First-principles data

monoclinic Hf2NiSi2 [C2/m] (+2.4% equibiaxial strain in (001)) was studied in r²SCAN, where its electronic DOS in a window of about ±0.2 eV centered on the Fermi energy equals 0.442 states/eV per atom, its strain energy equals 14.18 meV/atom and its average in-plane stress (tensile positive) equals 6.299 GPa.
Within r²SCAN, orthorhombic Al2SnO5 [Pnnm] is found to have a hole effective mass (harmonic mean over directions) of 2.363 m0.
Within rVV10, trigonal Ga5B3N7P [P3m1] is found to have a volume per atom of 11 Å3/atom.
Within GGA-PBEsol, tetragonal FeRh4AgGa2 [P4/mmm] is found to have a heat of formation of -0.3 eV atom⁻¹.
Within vdW-DF-C09, hexagonal Mo3Ru2Ni [P-6m2] is found to have an electronic DOS in a window of about ±0.2 eV centered on the Fermi energy of 0.877 states/eV per atom.
Within optPBE-vdW, Sr2LaO3F [P4/nmm] is found to have an electron effective mass m* of 0.48 m0.
Within HSE, rhombohedral FeZnGe2O6 [R3] is found to have a magnetic moment per atom of 0.4 μ_B/atom.
When CuBi (phase not stated) is measured, the band gap is 0 eV (a metal, no gap). Within SCAN+rVV10, orthorhombic CuBi [Pmma] is found to have a theoretical E_g of 0.0 eV.
monoclinic TiWNiCu [Pm] was studied in EV93, where its theoretical E_g equals 0.0 eV.
trigonal Mg2Sn4CN [P-3m1] was studied in SCAN, where its electronic DOS in a window of about ±0.2 eV centered on the Fermi energy equals 0.399 states/eV per atom.
In the lab, CoPd3 (phase not stated) shows an ordered moment of 2 μB (for Co, neutron diffraction). Within GGA-PBEsol, CoPd3 [Cmmm] is found to have an electronic DOS in a window of about ±0.2 eV centered on the Fermi energy of 1.367 states/eV per atom, a mean magnitude of the group velocity on the Fermi surface of 2.591 10⁵ m/s, a spin polarization near the Fermi level of -66.94 %, a G_H of 80.85 GPa, a Hill Young's modulus E_H of 214.5 GPa and a maximum spin magnetic moment on a single atom of 2.092 μ_B.
Within AM05, monoclinic Cs2InSb [P21/m] (uniaxial strain ∥ [010]: -0.5%) is found to have a volume per atom of 48 Å3/atom.
orthorhombic C2N2 [Pbca] (at a pressure of 2 GPa) was studied in r2SCAN+D3(BJ), where its theoretical min. direct gap equals 4.333 eV.
Within rSCAN, Cs4BeAsP [R3m] is found to have a heat of formation of -0.5 eV atom⁻¹.
orthorhombic PtCuAl [Imma] (at a pressure of 10 GPa) was studied in rev-vdW-DF2, where its electronic DOS in a window of about ±0.2 eV centered on the Fermi energy equals 0.365 states/eV per atom.
trigonal BiSb5Se6Te3 [P3m1] was studied in r2SCAN+D3(BJ), where its volume per atom equals 29 Å3/atom.
tetragonal Rh4Co2In2BC [I4/mmm] was studied in WC (remark: doubtful: it includes the strain energy of another functional's geometry), where its heat of formation equals -0.2 eV atom⁻¹.
Within PET-OMAD-S+D3(BJ) (machine-learned potential), triclinic InAl4AsPSb3 [P1] (ordered, space group P1, 60% unlike pairs) is found to have a heat of formation of -0.1 eV atom⁻¹.
Within HSE06+D3, monoclinic CuNCO [P21/m] is found to have a theoretical min. direct gap of 4.582 eV.
Within GGA-PBEsol, orthorhombic W4Ir2PtAg [Pmm2] (+1% equibiaxial strain in (001)) is found to have a volume per atom of 15 Å3/atom.
Within PET-MAD-S 1.6 (machine-learned potential), monoclinic Cd2Al3GaS8 [C2] is found to have a lowest ω_opt(Γ) (< 0 if imaginary) of 52.42 cm-1.
cubic MgIn7 [Fm-3m] was studied in AM05 (remark: doubtful: it includes the strain energy of another functional's geometry), where its heat of formation equals 0.0 eV atom⁻¹.
Within r2SCAN+D3(BJ), monoclinic V3Te2Se4 [Cm] (uniaxial strain ∥ [010]: -1%) is found to have an electronic DOS in a window of about ±0.2 eV centered on the Fermi energy of 0.494 states/eV per atom, a strain energy of 0.836 meV/atom and an axial stress under uniaxial loading (tensile positive) of -0.966 GPa.
Within GGA-PBEsol, tetragonal Y3Os2Au [P4/mmm] is found to have an elastic stiffness coefficient c33 of 158.1 GPa, an elastic stiffness coefficient c44 of 52.70 GPa, a Poisson's ratio (Voigt–Reuss–Hill average) of 0.320, a speed of sound (longitudinal, polycrystalline) of 4.013 km s⁻¹, a speed of sound (shear waves, polycrystal) of 2.067 km s⁻¹ and a Debye temperature Θ_D from the average sound velocity of 253.2 K.